Simulation summary

Compound, Symmetry, Case, Theory, Result
ordered Sn0.5Ge0.5O2, "I-4m2, no. 119", -, LAK, E_f -1.83 eV atom⁻¹
RbCsH2Te2, "P2_1/m, no. 11", 2 + 2 superlattice, DFT-HSE06, theoretical band gap 3.33 eV